At the hybrid DFT (HSE06) level, As_{N}-Mn_{Ga} in GaN (gallium nitride) (most stable configuration of each charge state) (remark: not checked against measurements) shows a relaxation volume of the defect with charge -1, electron chemical potential at the VBM of 20.4 Å^3, a charge-state -1 relaxation volume, Fermi level pinned to the conduction band edge of 14.3 Å^3, a dE_f/dε_∥ ((001) biaxial strain, tension positive, charge state -1, EF = E_VBM) of -395 meV/% and a strain coefficient of the formation energy for uniaxial stress along [100], tension positive, charge state q = -1, EF = VBM of -134 meV/%.

At the r2SCAN+rVV10 level, the etch step (*O)2SiF2 + HCl(g) + NH3(g) → (*O)SiClF2 + *OH + NH3(g) (HCl breaking the Si-O back bond, with NH3 as the proton's relay; once the site has reacted with 1 HF) on α-cristobalite SiO2(101) with 4.9 single silanols per nm² (1.63 nm² cell) (remark: a proton is already shared or passed in the adsorbed state; the saddle covers only a later part of the step) shows a change in zero-point energy from the adsorbed reactant to the transition state of -0.10 eV.

According to rev-vdW-DF2, CH3CN adsorbed on Si-terminated CoSi2(111) precovered with 2.7 Co per nm² (1.12 nm² cell) has an adsorbate net charge from Bader charge analysis of -0.99 e, an adsorption-induced work function change of -0.50 eV and a highest unscaled harmonic adsorbate frequency ω_max of 3033 cm^-1.

At the r2SCAN+rVV10 level, a C atom (in C11H19O2; bonded to 4 C; one of 2 alike) of reacted 2,2,6,6-tetramethyl-3,5-heptanedione (enol) (split into C11H19O2 (on Mo) and H (on O)) on Mo(110)-(2×1) with 0.5 ML of O in threefold hollow sites (adsorbate coverage of 0.55 per nm²) (remark: other products may be lower) shows a d_min(C–C) of 1.52 Å, a maximum C–C bond length of 1.54 Å and a perpendicular height above the outermost heavy atom of the adsorbate-free substrate of 2.8 Å.

At the optB88-vdW//rev-vdW-DF2 level, the reaction Si3H8* → SiH3SiH2* + SiH3* on Si-terminated C54-TiSi2(111) precovered with 10.3 CH3 per nm² (1.36 nm² cell) (remark: the same calculation in rev-vdW-DF2 missed its lab check on clean surfaces' barriers; the layer has a lower arrangement that the search missed; the surface itself rearranges; may include a further rebuilding of the surface; only an estimate, as no saddle converged; it binds differently on the clean surface) shows a change in transition-state energy from the clean surface, with both energies relative to the gas of 2.79 eV.

At the LAK on r2SCAN geometries level, an O atom (bonded to 1 In and 2 Ga; 3.66 Å from the defect) at an O vacancy holding two H (charge +2; as one H on metal and a hydroxyl; the missing O was bonded to 1 In and 2 Ga; nearest metals Ga at 1.8 Å, Ga at 1.9 Å, In at 2.3 Å, Ga at 3.1 Å and Ga at 3.3 Å) in amorphous indium-gallium oxide (1:5 In:Ga) (remark: such values missed their lab check; a learned potential made the glass) shows a ¹⁷O C_Q of 5.22 MHz.

At the RPBE level, one Pd adatom at the triangular-microfaceted B step of the Cu(111) surface (remark: the same calculation in r2SCAN+rVV10 missed its lab check on metal adatoms) shows an E_ads at the step foot (vs. free atom, negative = bound) of -3.177 eV.

According to hybrid DFT (HSE06), interstitial C near the SiO2/4H-SiC interfaces on both polar faces (model 3) (0.6 Å into the amorphous SiO2 from interface 2, the C face, (000-1), of 4H-SiC against SiO2, bonded to 1 C + 1 O at charge +2, bonded to 1 C + 1 H + 2 Si at charge -2) (remark: one site in one model; one charge is only metastable; includes a wider rearrangement of the stack; the defect moves or rebonds away from this site; this method missed its lab check; includes rebonding) has a mass-weighted atomic displacement on charge capture or emission, ΔQ (-1/-2) of 23.1 amu^½ Å.

According to HSE06 at r2SCAN's lattice, B on Ge's site next to P on Si's site in zinc-blende SiGe [F-43m] (an ordered alloy, charge 0, C3v symmetry, local vibrational mode: the 3rd highest of 5, 2-fold degenerate, in a phonon gap) (remark: its lab check passed, but had no case like this) has a harmonic mode frequency ω (64-site supercell, Brillouin zone sampled at one point) of 335 cm^-1.

According to r2SCAN on HSE06 geometries, B_{C}-N_{C} in 3C-silicon carbide (3C polytype, charge +1, spin 1/2, about Cs symmetry, nucleus: Si with 2 C at 1.87 Å, 1 B at 1.91 Å and 1 N at 1.92 Å, 1.91 Å from the atom with the most spin) (remark: the isotropic part lacks core polarization) has an isotropic hyperfine interaction with the ²⁹Si nucleus of 23.8 MHz and an anisotropic ²⁹Si hyperfine constant b (A∥ = a + 2b) of 0.55 MHz.

According to PBE0-D3(BJ)//ωB97X-D3(BJ), the product complex of the gas-phase abstraction Al(CH3CH(CH3)O)(CH3)2 + NH2 → Al(CH3CH(CH3)O)(CH2)(CH3) + NH3 (spin multiplicity 2) (remark: not checked against measurements) has a H − H(separated reactants) at 298 K of -130.5 kJ mol⁻¹.

At the DFT (r2SCAN) level, zinc diffusion via vacancies in AlIr [Pm-3m] (on the Ir sublattice, in a pair with one Ir vacancy) shows a QB(Zn, TS) from Bader charge analysis of -0.45 e, a m_Zn at the TS of 0 μ_B, a V_rel (saddle point) of 3.1 Å^3, a shortest Zn–Al separation in the transition-state geometry of 2.39 Å and a shortest Zn–Ir separation in the transition-state geometry of 2.69 Å.

At the PBE0-D3(BJ)//ωB97X-D3(BJ) level, the gas-phase dissociative ionization e⁻ + FeCpEt(CO)2 → FeCp(CO)2⁺ + C2H5 + 2 e⁻ (remark: not checked against measurements) shows a thermochemical onset at 0 K of 8.52 eV.

At the r2SCAN on HSE06 geometries level, Cr on Hf's site in HfZrO4 [Pc] (polar orthorhombic phase, Hf and Zr in alternate (001) planes, charge 0, spin 1, about C1 symmetry, nucleus: O with 1 Cr at 1.97 Å, 2 Zr at 2.15 to 2.28 Å and 1 Hf at 2.40 Å, 1.97 Å from the atom with the most spin) (remark: in a test radical the isotropic part was over 25% off the all-electron value) shows a ¹⁷O A_iso of 3.21 MHz and a ¹⁷O dipolar hyperfine coupling T (A∥ = a_iso + 2T) of 4.09 MHz.

According to ωB97M-V/SMD//B3LYP-D4, the aqueous cleavage of the Si-Si bond of SiH-Si at a corner of a ten-atom cage cut from silicon and capped with H, as on a (111) face (a cluster model of silicon) by F⁻ with NH4⁺ (3 more waters included explicitly, 1 mol dm⁻³ etchant with its components already associated, proceeds directly with no adduct) (remark: this method missed its lab check; rough, as its top isn't a saddle; B3LYP-D4 and ωB97M-V disagree, so the saddle may be misplaced) has a Gibbs free energy barrier at 25 °C (largest rise from the reactants or any preceding minimum) of 110.2 kJ mol⁻¹ and a log₁₀(k_TST/s⁻¹) per bond (25 °C, [preassociated etchant] = 1 M) of -6.5.

At the harmonic transition-state theory on r2SCAN+rVV10//rev-vdW-DF2 level, decomposition of SiHCl3* to SiCl3* + H* on Co/Si-terminated CoSi(100) preloaded with 1.9 (EtCp)/nm² (A = 1.56 nm²) (remark: the same calculation in rev-vdW-DF2 missed its lab check on clean surfaces' barriers; any barrier to entering the layer is left out; the slab's lower magnetic state isn't used; may be too fast, as any rise to the separated fragments isn't counted) shows a common logarithm of the reaction probability per surface collision from the gas phase at 300 °C, layer blocking not included of -2.3.

At the RPBE on r2SCAN geometries level, W migration by the vacancy mechanism in AuAl2 [Fm-3m] (on Al's site, paired with a vacancy of Al) shows a m_W at the TS of 1.22 μ_B.

According to DFT (r2SCAN), diffusion of the interstitial H along the Σ7 (321)[-111] symmetric tilt grain boundary in CsCl-type NiAl (remark: not checked against measurements) has a segregation energy referenced to the identical defect in bulk NiAl (negative values favor segregation) of -0.54 eV.

At the DFT (r2SCAN) level, Ga on Si's site next to Ga on Si's site in diamond cubic Si [Fd-3m] (net spin 1 μB at charge -1 and 0 μB at charge -2) (remark: the pair isn't bound at some charges; such values missed their lab check) shows a Franck–Condon relaxation energy in charge state -1 after a vertical transition from charge state -2 of 0.16 eV, a Huang–Rhys factor in charge state -1, starting from the geometry of charge state -2 of 6.7, an effective harmonic phonon energy of the q = -1 potential energy curve in the -1/-2 configuration coordinate diagram of 23 meV, a Franck–Condon relaxation energy in charge state -2 after a vertical transition from charge state -1 of 0.19 eV, a Huang–Rhys factor in charge state -2, starting from the geometry of charge state -1 of 6.6 and an effective harmonic phonon energy of the q = -2 potential energy curve in the -1/-2 configuration coordinate diagram of 28 meV.

At the PBEsol on HSE06 geometries level, F_{O}-Mg_{Hf} in baddeleyite-type hafnium oxide (charge 0, spin 1/2, on the O site with 3 Hf at a mean 2.08 Å, about C1 symmetry, nucleus: O with 2 Hf at 2.00 to 2.01 Å and 1 Mg at 2.13 Å, 2.72 Å from the atom with the most spin) (remark: this charge is never the stable one) shows a ¹⁷O A_iso of -5.72 MHz, a ¹⁷O dipolar hyperfine coupling T (A∥ = a_iso + 2T) of -13.7 MHz, an oxygen-17 quadrupole coupling constant (QCC) of 1.49 MHz and a N↑ − N↓ in the atom's Voronoi cell of 0.088 electrons.

According to DFT (r2SCAN), polar orthorhombic (Pca21) ZrO2 with uncompensated vacancies on 3.12% of the O sites ((111) film at 0% biaxial strain, Zr32O62 cell, uniform polarization reversal with the polar and spacer layers swapping roles) (remark: not checked against measurements) has a ΔEsw (switching barrier) of 42.4 meV per formula unit, a total energy change on polarization reversal with the dopant configuration frozen of 14.1 meV per formula unit and a half of the polarisation reversal 2P_s along the c-axis of 52.9 μC/cm2.

At the HISS level, Ga_{Al}-H_{i} in corundum (alumina) (M_tot = 1 μ_B at q = -2, M_tot = 0 μ_B at q = -3, metastable state at q = -2) (remark: it has rearranged away from the named sites; the pair isn't bound at some charges; this method missed its lab check) shows a (2-/3-) thermodynamic transition level above the valence band edge of 7.94 eV and a (2-/3-) thermodynamic transition level below the conduction band edge of 1.51 eV.

According to G0W0 from r2SCAN + r2SCAN relaxation energies, Pt_{i} in cubic scandium oxide (remark: a lower state may be missing; spin-orbit coupling matters here, and is left out; less sure for a partly filled d or f shell; an unsure finite-size correction; a charge may not be stable; the host's gap may be too narrow; not converged with the cell's size; not checked against measurements) has a (4+/3+) thermodynamic transition level above the valence band edge of 1.76 eV and a (3+/2+) thermodynamic transition level above the valence band edge of 1.75 eV.

At the r2SCAN+rVV10 level, an isolated slab with 6 metal-atom layers built from bulk P42/nmc Hf0.5Zr0.5O2 in the (101) orientation (hkl referred to a 3.6×3.6×5.2 Å cell, Hf/Zr alternating planes, clean surfaces, 1 Ba substituting Hf and 1 O vacancy per 45 Å², dopants in the topmost cation layer) (remark: not checked against measurements; the doped film is only metastable; the k-mesh can miss a band edge) shows a dopant-side surface ionization potential of 5.67 eV, an IP (far surface) of 6.91 eV, an electron affinity of the surface near the dopants of 1.52 eV, an electron affinity χ on the far side of the film of 2.76 eV and a calculated VBM–CBM gap (counting any surface states) of 4.15 eV.

According to DFT (r2SCAN), Cl trapped at a vacancy of Al in NbAl3 [I4/mmm] (the lowest of the inequivalent Al sites, Cl next to 4 Nb and 8 Al, including the vacancy's formation, Cl taken from Cl2 gas, removed Al referred to the pure element) (remark: not checked against measurements) has a heat of solution without zero-point correction of 3.07 eV and a heat of solution with zero-point correction of 3.08 eV.

According to DD-RSH-CAM, Na_{Ge} in rutile germanium dioxide has a classical electron capture barrier for charge state -2 of 0.14 eV.

According to HSE06 on r2SCAN geometries, an O atom (bonded to 1 In and 2 Ga at 1.84 to 2.19 Å) in amorphous In-Ga-Zn oxide (In:Ga:Zn = 1:4:1) (defect-free, quenched sample 8) (remark: such values missed their lab check; a learned potential made the glass) has a ¹⁷O C_Q of 5.36 MHz.

At the r2SCAN+rVV10 level, Eu-doped tetragonal (P42/nmc) HfO2 with Eu on 18.8% of cation sites and compensating vacancies on 4.69% of O sites (zero pressure, one Hf26Eu6O61 SQS) (remark: the tetragonal cell is distorted, and is tetragonal only on average; nearer to cubic than to tetragonal) shows a mean Bader net atomic charge on europium of 2.23 e, a mean Bader net atomic charge on hafnium of 2.72 e and a mean Bader net atomic charge on oxygen of -1.38 e.

At the PBEsol ΔSCF on r2SCAN+rVV10 geometries level, a Ru atom (bonded to 8 C, and to W of the surface) of intact adsorbed RuCpEt(CO)2 on bare W(110) slab (adsorbate coverage of 0.88 per nm²) (remark: not checked against measurements; less sure for a transition metal in a compound) shows a core-level Ru 3d5/2 binding-energy shift (relative to Ru bonded to 8 C in gaseous RuCpEt(CO)2, after adding the adsorbate-free surface's work function) of -1.65 eV.

At the r2SCAN+rVV10//rev-vdW-DF2 level, the elementary step Al(CH3CH(CH2)CH3)3F* + RuF4* → Al(CH3CH(CH2)CH3)2F* + Ru(CH3CH(CH2)CH3)F4* on the mixed Al/Ru termination of RuAl(110) (remark: this method puts whole depositions too far uphill; the energy of spin polarization is rev-vdW-DF2's; the slab's lower magnetic state isn't used) shows a reaction energy relative to isolated adsorbed species, without coadsorbate interactions of -0.75 eV.

According to harmonic transition-state theory on rev-vdW-DF2, the reaction Al(EtCp)Cl* → AlCl* + (EtCp)* on Al-terminated Ni2Al3(10-11) (remark: this method missed its lab check on barriers; DFT didn't follow the whole path) has a lg(k_fwd/s⁻¹) at 200 °C of 6.9, a lg(k_fwd/s⁻¹) at 300 °C of 8.1, a lg(k_fwd/s⁻¹) at 400 °C of 8.9 and a log10 of the backward rate constant in site⁻¹ s⁻¹ at 300 °C and unit coverages of 2.0.

According to HSE06 on r2SCAN+rVV10 geometries, a bilayer of GaSe-type GaInSe2 (Se-In-Ga-Se from the bottom) on GaSe-type GaInSe2 (Se-Ga-In-Se from the bottom) in AbbA BccB stacking (stacking order: bottom → top, anions: uppercase) (remark: not checked against measurements) has an average electrostatic potential at the top-layer atoms relative to the bottom-layer atoms of -5.7 mV.